Calculated properties

Formula	Case	Method	Remark	Result
CN* dissociation to C* and N* on the Si/Ti termination of Ti5Si3(0001)	-	harmonic transition-state theory on r2SCAN+rVV10//rev-vdW-DF2	the same calculation in rev-vdW-DF2 missed its lab check on barriers; run without spin, with rev-vdW-DF2's change with spin added; the program warned about an electronic state	log10 of the forward rate constant in s⁻¹ (200 °C) -3.9; log10 of the forward rate constant in s⁻¹ (300 °C) -1.0; log10 of the forward rate constant in s⁻¹ (400 °C) 1.2
elementary step AlH(CH3)2I(ads) + Cu(ads) → Al(CH3)2I(ads) + CuH(ads) on θ-CuAl2(001) with Al termination	-	harmonic transition-state theory on r2SCAN+rVV10//rev-vdW-DF2	the same calculation in rev-vdW-DF2 missed its lab check on barriers; the surface itself rearranges; only an estimate, as no saddle converged	log10 of the forward rate constant in s⁻¹ (200 °C, per site at unit coverages) 4.7; log10 of the forward rate constant in s⁻¹ (300 °C, per site at unit coverages) 5.9; log10 of the forward rate constant in s⁻¹ (400 °C, per site at unit coverages) 6.7
elementary step RuOF4* + * → RuOF3* + F* on Ru(0001)	-	harmonic transition-state theory on optB88-vdW//rev-vdW-DF2	the same calculation in rev-vdW-DF2 missed its lab check on barriers	log10 of the forward rate constant in s⁻¹ (200 °C) 10.8; log10 of the forward rate constant in s⁻¹ (300 °C) 11.3; log10 of the forward rate constant in s⁻¹ (400 °C) 11.6; log10 of the backward rate constant in s⁻¹ (300 °C, per site at unit coverages) 6.5; log10 of the reaction probability per collision from the gas (300 °C) 0.0
dissociation of adsorbed Al(CH3)I into Al(CH3)* and I* on Al-terminated Al3Ti(110)	-	harmonic transition-state theory on r2SCAN+rVV10//rev-vdW-DF2	the same calculation in rev-vdW-DF2 missed its lab check on barriers	log10 of the forward rate constant in s⁻¹ (200 °C) 11.8; log10 of the forward rate constant in s⁻¹ (300 °C) 11.9; log10 of the forward rate constant in s⁻¹ (400 °C) 12.0; log10 of the backward rate constant in s⁻¹ (300 °C, per site at unit coverages) 12.1
splitting of surface-bound MoO into adsorbed molybdenum and oxygen atoms on Si-terminated tetragonal MoSi2(112)	-	harmonic transition-state theory on RPBE//rev-vdW-DF2	the saddle has no imaginary mode on a rigid slab; a much lower path may exist	log10 of the forward rate constant in s⁻¹ (200 °C) -2.0; log10 of the forward rate constant in s⁻¹ (300 °C) 0.6; log10 of the forward rate constant in s⁻¹ (400 °C) 2.4; log10 of the backward rate constant in s⁻¹ (300 °C, per site at unit coverages) 5.7
reaction Mo(PhMe)2* → Mo(cyclo[C(CH2)CHCHCHCHCH])(PhMe)* + H* on Mo(110)	-	harmonic transition-state theory on optB88-vdW//rev-vdW-DF2	the same calculation in rev-vdW-DF2 missed its lab check on barriers	log10 of the forward rate constant in s⁻¹ (200 °C) 9.1; log10 of the forward rate constant in s⁻¹ (300 °C) 9.8; log10 of the forward rate constant in s⁻¹ (400 °C) 10.3; log10 of the backward rate constant in s⁻¹ (300 °C, per site at unit coverages) -18.6; log10 of the reaction probability per collision from the gas (300 °C) 0.0
elementary step HN(CH3)2* + * → N(CH3)2* + H* on Rh(111)	-	harmonic transition-state theory on optB88-vdW//rev-vdW-DF2	the same calculation in rev-vdW-DF2 missed its lab check on barriers	log10 of the forward rate constant in s⁻¹ (200 °C) 2.7; log10 of the forward rate constant in s⁻¹ (300 °C) 4.6; log10 of the forward rate constant in s⁻¹ (400 °C) 6.0; log10 of the backward rate constant in s⁻¹ (300 °C, per site at unit coverages) 5.2; log10 of the reaction probability per collision from the gas (300 °C) -0.6
elementary step *CH2NH2 → *CH2NH + *H on the Si/Ti-terminated (131) facet of TiSi2 (C54 structure, a < b < c)	-	harmonic transition-state theory on rev-vdW-DF2	this method missed its lab check on barriers	log10 of the forward rate constant in s⁻¹ (200 °C) 4.8; log10 of the forward rate constant in s⁻¹ (300 °C) 6.2; log10 of the forward rate constant in s⁻¹ (400 °C) 7.2; log10 of the backward rate constant in s⁻¹ (300 °C, per site at unit coverages) 4.5
reaction Ni(Cp)* → Ni* + (Cp)* on Al/Ni-terminated NiAl(110) precovered with 2.1 I per nm²	0.94 nm² cell	harmonic transition-state theory on optB88-vdW//rev-vdW-DF2	the same calculation in rev-vdW-DF2 missed its lab check on clean surfaces' barriers; only an estimate, as no saddle converged	log10 of the forward rate constant in s⁻¹ (200 °C) -3.3; log10 of the forward rate constant in s⁻¹ (300 °C) -0.5; log10 of the forward rate constant in s⁻¹ (400 °C) 1.5; log10 of the backward rate constant in s⁻¹ (300 °C, per site at unit coverages) 9.6
dissociation of BHN(C(CH3)(NCH3))(CH3)* into BN(C(CH3)(NCH3))(CH3)* and H* on Ir(111)	-	harmonic transition-state theory on optB88-vdW//rev-vdW-DF2	the same calculation in rev-vdW-DF2 missed its lab check on barriers	log10 of the forward rate constant in s⁻¹ (200 °C) 13.0; log10 of the forward rate constant in s⁻¹ (300 °C) 13.1; log10 of the forward rate constant in s⁻¹ (400 °C) 13.1; log10 of the backward rate constant in s⁻¹ (300 °C, per site at unit coverages) 5.8
dissociation of adsorbed SiClI into SiI* and Cl* on Si-terminated TaSi2(10-12)	-	harmonic transition-state theory on r2SCAN+rVV10//rev-vdW-DF2	the same calculation in rev-vdW-DF2 missed its lab check on barriers	log10 of the forward rate constant in s⁻¹ (200 °C) 7.9; log10 of the forward rate constant in s⁻¹ (300 °C) 8.7; log10 of the forward rate constant in s⁻¹ (400 °C) 9.2; log10 of the backward rate constant in s⁻¹ (300 °C, per site at unit coverages) 1.8
surface reaction Ta(CH3CH(CH2)CH3)Br4(ads) → TaBr4(ads) + CH3CH(CH2)CH3(ads) on Al-terminated Al3Ta(110)	-	harmonic transition-state theory on r2SCAN+rVV10//rev-vdW-DF2	the same calculation in rev-vdW-DF2 missed its lab check on barriers; the barrier may be too low, as DFT didn't follow the whole path	log10 of the forward rate constant in s⁻¹ (200 °C) 8.6; log10 of the forward rate constant in s⁻¹ (300 °C) 9.3; log10 of the forward rate constant in s⁻¹ (400 °C) 9.7; log10 of the backward rate constant in s⁻¹ (300 °C, per site at unit coverages) 0.0
the reaction CH3CH2CH2* → CH3CH2CH* + H* on Ni(111)	-	harmonic transition-state theory on r2SCAN+rVV10//rev-vdW-DF2	the same calculation in rev-vdW-DF2 missed its lab check on barriers	log10 of the forward rate constant in s⁻¹ (200 °C) 9.0; log10 of the forward rate constant in s⁻¹ (300 °C) 9.8; log10 of the forward rate constant in s⁻¹ (400 °C) 10.3; log10 of the backward rate constant in s⁻¹ (300 °C, per site at unit coverages) 7.4
surface reaction SiClI* → SiCl* + I* on the Si-terminated PtSi(011) surface (axes b < a < c)	-	harmonic transition-state theory on RPBE//rev-vdW-DF2	-	log10 of the forward rate constant in s⁻¹ (200 °C) 12.3; log10 of the forward rate constant in s⁻¹ (300 °C) 12.3; log10 of the forward rate constant in s⁻¹ (400 °C) 12.4; log10 of the backward rate constant in s⁻¹ (300 °C, per site at unit coverages) 7.3
reaction AlCl* → Al* + Cl* on the Al/Co-terminated CoAl(110) surface	-	harmonic transition-state theory on r2SCAN+rVV10//rev-vdW-DF2	the same calculation in rev-vdW-DF2 missed its lab check on barriers; the slab's lower magnetic state isn't used	log10 of the forward rate constant in s⁻¹ (200 °C) 0.9; log10 of the forward rate constant in s⁻¹ (300 °C) 2.9; log10 of the forward rate constant in s⁻¹ (400 °C) 4.3; log10 of the backward rate constant in s⁻¹ (300 °C, per site at unit coverages) 8.0; log10 of the reaction probability per collision from the gas (300 °C) 0.0
the reaction IrI2* → IrI* + I* on Si-terminated IrSi(011) (axes b < a < c)	-	harmonic transition-state theory on rev-vdW-DF2	this method missed its lab check on barriers	log10 of the forward rate constant in s⁻¹ (200 °C) 9.2; log10 of the forward rate constant in s⁻¹ (300 °C) 9.8; log10 of the forward rate constant in s⁻¹ (400 °C) 10.1; log10 of the backward rate constant in s⁻¹ (300 °C, per site at unit coverages) 10.9
decomposition of chemisorbed or physisorbed AlH2F to surface-bound AlHF and H on Al/Rh-terminated RhAl(110)	-	harmonic transition-state theory on optB88-vdW//rev-vdW-DF2	the same calculation in rev-vdW-DF2 missed its lab check on barriers	log10 of the forward rate constant in s⁻¹ (200 °C) 12.9; log10 of the forward rate constant in s⁻¹ (300 °C) 12.9; log10 of the forward rate constant in s⁻¹ (400 °C) 12.9; log10 of the reaction probability per collision from the gas (300 °C) 0.0
reaction Ru(dmbd)* → Ru(CH3C(CH2)C(CH2)CH2)* + H* on Al-terminated RuAl(100)	dmbd: 2,3-dimethylbutadiene	harmonic transition-state theory on RPBE//rev-vdW-DF2	the barrier may be too low, as DFT didn't follow the whole path	log10 of the forward rate constant in s⁻¹ (200 °C) 3.6; log10 of the forward rate constant in s⁻¹ (300 °C) 5.2; log10 of the forward rate constant in s⁻¹ (400 °C) 6.3; log10 of the backward rate constant in s⁻¹ (300 °C, per site at unit coverages) 9.2
the reaction Rh(CH2CCH2)(CO)2* → Rh(CO)2* + CH2CCH2* on Si-terminated MnP-type RhSi(011) (axes b < a < c)	-	harmonic transition-state theory on r2SCAN+rVV10//rev-vdW-DF2	the same calculation in rev-vdW-DF2 missed its lab check on barriers	log10 of the forward rate constant in s⁻¹ (200 °C) 3.0; log10 of the forward rate constant in s⁻¹ (300 °C) 4.8; log10 of the forward rate constant in s⁻¹ (400 °C) 6.2; log10 of the backward rate constant in s⁻¹ (300 °C, per site at unit coverages) 5.0
CH2CNC(ads) → CH2C(ads) + CN(ads) on mixed-terminated (Co/Si) CoSi(100)	-	harmonic transition-state theory on optB88-vdW//rev-vdW-DF2	the same calculation in rev-vdW-DF2 missed its lab check on barriers	log10 of the forward rate constant in s⁻¹ (200 °C) 3.3; log10 of the forward rate constant in s⁻¹ (300 °C) 5.2; log10 of the forward rate constant in s⁻¹ (400 °C) 6.5; log10 of the backward rate constant in s⁻¹ (300 °C, per site at unit coverages) 8.1
reaction TiCpNCl* → TiCpCl* + N* on N/Ti-terminated TiN(100)	-	harmonic transition-state theory on RPBE//rev-vdW-DF2	-	log10 of the forward rate constant in s⁻¹ (200 °C) -15.0; log10 of the forward rate constant in s⁻¹ (300 °C) -10.1; log10 of the forward rate constant in s⁻¹ (400 °C) -6.7; log10 of the backward rate constant in s⁻¹ (300 °C, per site at unit coverages) 11.4
decomposition of adsorbed CH3NH to adsorbed CH3 and adsorbed NH on the W(110) surface	-	harmonic transition-state theory on rev-vdW-DF2	this method missed its lab check on barriers	log10 of the forward rate constant in s⁻¹ (200 °C) 0.8; log10 of the forward rate constant in s⁻¹ (300 °C) 3.0; log10 of the forward rate constant in s⁻¹ (400 °C) 4.6; log10 of the backward rate constant in s⁻¹ (300 °C, per site at unit coverages) -10.3
the reaction W(CH3NCH2)* → W* + CH3NCH2* on Si-terminated tetragonal WSi2(112)	-	harmonic transition-state theory on r2SCAN+rVV10//rev-vdW-DF2	the same calculation in rev-vdW-DF2 missed its lab check on barriers; an earlier saddle may be higher	log10 of the forward rate constant in s⁻¹ (200 °C) -4.4; log10 of the forward rate constant in s⁻¹ (300 °C) -1.3; log10 of the forward rate constant in s⁻¹ (400 °C) 0.9
the reaction HCHO* → HCO* + H* on Ni/Si-terminated NiSi(111)	-	harmonic transition-state theory on r2SCAN+rVV10//rev-vdW-DF2	the same calculation in rev-vdW-DF2 missed its lab check on barriers	log10 of the forward rate constant in s⁻¹ (200 °C) 4.6; log10 of the forward rate constant in s⁻¹ (300 °C) 6.1; log10 of the forward rate constant in s⁻¹ (400 °C) 7.1; log10 of the backward rate constant in s⁻¹ (300 °C, per site at unit coverages) 3.6; log10 of the reaction probability per collision from the gas (300 °C) 0.0